DFT results

Cd₈Zr₃TiO₁₆ (P2) by vdW-DF-cx (remark: doubtful: it includes the strain energy of another functional's geometry) → mixing energy relative to Cd₂TiO₄ and Cd₂ZrO₄ in the P4322 structure 3.501 meV atom⁻¹